Calculated properties

| compound | space group | system | theory | remark | result |
|---|---|---|---|---|---|
| PdAuNiSn₂ intermetallic | P3m1, No. 156 | - | PBEsol | - | bulk modulus B 124 GPa |
| beta-Ge₃N₄ | - | Ta_Ge, site fraction 1/12 | PBEsol | - | substitution energy -0.37 eV |
| AgIn3As2S2 | P-4m2 | Se substituting for As, 1 in 8 | HSE06 | - | theoretical max. energy gap near E_F 0.453 eV; theoretical ε(lowest unoccupied) − ε(highest occupied) 0.000 eV |
| Ag₂CdGeS₄ | Pmn2₁, No. 31 | Bi_Cd, site fraction 1/4 | LDA | doubtful: it includes the strain energy of another functional's geometry | substitution energy 1.78 eV |
| cerium titanium oxide (CeTi₂O₆) | P3̄1m, No. 162 | (112̄0) surface, t_film = 7.6 Å | MGGAC | - | electron affinity (EA) 5.39 eV |
| yttrium scandium nitride (YScN₂) | I4₁/amd, No. 141 | (110) surface, t_film = 16.6 Å | HSEsol | - | electron affinity (EA) 2.29 eV |
| Mg₄Pt₂PdAg intermetallic | R3̄m, No. 166 | (112̄0) surface, t_film = 6.7 Å | HSE06 | - | theoretical band gap E_g 0.00 eV |
| NiAs-type PtSn | P63/mmc | Ge substituting for Sn, 25% Ge | HSE06 | - | electronic density of states near the Fermi level (within about 0.4 eV) 0.316 states/eV per atom |
| Ta₂NbVW₂Mo₂ | Cmcm, No. 63 | - | r2SCAN | - | V/N 16.2 A^3/atom |
| V₃CoNi₂ intermetallic | P4/mmm, No. 123 | (110) surface, t_film = 7.1 Å | r²SCAN+rVV10 | - | work function 4.52 eV |
| magnesium telluride (MgTe) | R3̄m, No. 166 | ultrathin sheet, 1 layer thick | PBEsol+D3(BJ) | - | ionization energy 6.09 eV |
| Fe₅Rh intermetallic | C2/m, No. 12 | (100) surface, t_film = 12.9 Å | PBEsol | - | theoretical band gap E_g 0.00 eV |
| Nb₅V intermetallic | C2/m, No. 12 | - | PET-MAD-S 1.6 (machine-learned potential) | - | G_VRH 19.43 GPa; modulus of elasticity (Hill average) 55.38 GPa; Poisson's ratio (Hill) 0.425; longitudinal sound velocity v_l (polycrystalline) 4.275 km/s; transverse acoustic velocity v_T in polycrystalline form 1.543 km/s; Debye temperature (elastic) 201.1 K |
| akimotoite (MgSiO3) | R-3 | As substituting for Mg, 1 in 8 | r²SCAN+rVV10 | - | total magnetization of the cell 1 μ_B; highest spin moment of any atom 0.329 μ_B |
| strontium iridium nickel antimonide (SrIrNiSb₂) | P4/nmm, No. 129 | (100) surface, t_film = 6.8 Å | r2SCAN | - | theoretical band gap E_g 0.00 eV |
| HgZn6S5Se2 | Cm | As substituting for S (site 1 of 5), 1 in 15 | r²SCAN+D4 | doubtful | total magnetization of the cell 0.250 μ_B; highest spin moment of any atom 0.080 μ_B |
| CaAl₂SiO₆ | Cc, No. 9 | Sb_Si, site fraction 1/4 | r²SCAN0 | - | theoretical ε(lowest unoccupied) − ε(highest occupied) 2.943 eV; total magnetization of the cell 1 μ_B; highest spin moment of any atom 0.360 μ_B |
| SrMg5Y4 | P4/mmm | neutral Mg vacancy (site 3 of 3), 40-atom cell, from the pure elements | r2SCAN | - | defect formation energy 1.79 eV |
| WPd3 | Fmmm | - | EAM (force field) | - | V/N 15.7 A^3/atom |
| GaGeO₃ | P3̄1m, No. 162 | - | SCAN+rVV10 | - | directionally averaged hole effective mass (harmonic mean) 0.847 m_0 |
| magnesium lead fluoride (Mg₂PbF₆) | P3̄1m, No. 162 | (112̄0) surface, t_film = 10.6 Å | HSEsol | - | theoretical minimum direct energy gap 6.669 eV |
| Hf3TaNi2 | Fmm2 | - | PBEsol | - | electronic density of states near the Fermi level (within about 0.4 eV) 0.991 states/eV per atom |
| CeIrGa3 | Fmm2 | - | r2SCAN | - | V/N 19.0 A^3/atom |
| niobium arsenide (Nb₅As₄) | I4/m, No. 87 | Ta_Nb (12-fold site), site fraction 1/15 | PBEsol | - | electronic density of states near the Fermi level (within about 0.4 eV) 0.410 states/eV per atom |
| GaAlAsSb | Pmc2₁, No. 26 | - | HSE06 | - | a-axis length 4.175 angstrom; b-axis length 7.223 angstrom; c-axis lattice parameter 6.871 angstrom; density 4.702 g/cm^3; average nearest-neighbor distance 2.516 angstrom; minimum nearest-neighbour distance 2.462 angstrom |
| MnAlSi | P4/nmm | (001) surface, 11.4 Å film | LDA | - | electronic density of states near the Fermi level (within about 0.2 eV) 0.679 states/eV per atom; electron spin polarization in an energy window around E_F -32.77 %; highest spin moment of any atom 1.879 μ_B |
| MgCd3Se3Te | P3m1 | (11-20) surface, 6.5 Å film | PBEsol | - | theoretical minimum direct energy gap 1.855 eV |
| thallium iodide (TlI₃) | Pnma, No. 62 | (001) surface, t_film = 4.8 Å | WC | - | electron affinity (EA) 3.91 eV |
| indium aluminum nitride (InAlN₂) | Pna2₁, No. 33 | (010) surface, t_film = 16.6 Å | AM05 | - | ionization energy 5.38 eV |
| Rb2LaOsO6 | Fm-3m | (110) surface, 12.1 Å film | SCAN+rVV10 | - | work function 3.75 eV |
| lithium magnesium bromide (Li₂MgBr₄) | Cmmm, No. 65 | - | PBEsol | - | theoretical max. energy gap near E_F 4.518 eV; theoretical ε(lowest unoccupied) − ε(highest occupied) 4.518 eV |
| titanium tin sulfide (TiSn₃S₈) | P2/m, No. 10 | - | rev-vdW-DF2 | - | E_form -0.71 eV/atom |